Simulation summary

formula	case	method	remark	thermochemical threshold Eth(0 K) [eV]
gas-phase dissociative electron attachment e⁻ + Ni(CNMe) → Ni + CNMe⁻ (as loosely held pieces)	CNMe: methyl isocyanide	B2GP-PLYP-D3(BJ)//ωB97X-D3(BJ)	not checked against measurements; the double hybrid and the other functionals disagree	2.78
gas-phase ion-pair formation e⁻ + SnCl3(OMe) → SnCl3⁻ + OCH3⁺ (rearranged) + e⁻	-	r²SCAN-D4//ωB97X-D3(BJ)	not checked against measurements	6.25
the gas-phase dissociative electron attachment e⁻ + V(OH)3 → V(OH)2⁻ + OH	-	r²SCAN-D4//ωB97X-D3(BJ)	not checked against measurements; a ground state's spin is unsure	3.96
the gas-phase dissociative ionization e⁻ + SiF2(OH)2 → SiF2(OH)⁺ + OH + 2 e⁻	-	r²SCAN-D4//ωB97X-D3(BJ)	not checked against measurements	14.03
electron-impact cracking of TiI3 gas to TiI2⁺ + I + 2e⁻	-	r²SCAN-D4//ωB97X-D3(BJ)	not checked against measurements; includes a large, rough spin-orbit shift	10.74
the gas-phase dissociative ionization e⁻ + CBrI → CBr + I⁺ + 2 e⁻	-	r²SCAN-D4//ωB97X-D3(BJ)	-	12.48
gas-phase dissociative electron attachment e⁻ + InH2(NEtMe) → InH(NEtMe)⁻ + H	-	CCSD(T)//ωB97X-D3(BJ)	not checked against measurements	1.36
electron-impact cracking of FeI3 gas to FeI2⁺ + I + 2e⁻	-	ωB97M-V//ωB97X-D3(BJ)	not checked against measurements; includes a large, rough spin-orbit shift; a ground state's spin is unsure	10.43
gas-phase ion-pair formation e⁻ + Mo(NtBu)2(NH2) → Mo(NtBu)2⁺ + NH2⁻ + e⁻	-	ωB97M-V//ωB97X-D3(BJ)	not checked against measurements	9.66
gas-phase dissociative electron attachment e⁻ + SiCl2(SMe) → SiCl2 + SMe⁻	-	CCSD(T)//ωB97X-D3(BJ)	not checked against measurements	0.08
gas-phase dissociative electron attachment e⁻ + SnCl2(NMe3) → SnCl(NMe3) + Cl⁻	-	r²SCAN-D4//ωB97X-D3(BJ)	not checked against measurements	0.61
the gas-phase ion-pair formation e⁻ + GaMe(OMe)2 → Ga(OMe)2⁺ + CH3⁻ + e⁻	-	B2GP-PLYP-D3(BJ)//ωB97X-D3(BJ)	not checked against measurements	10.55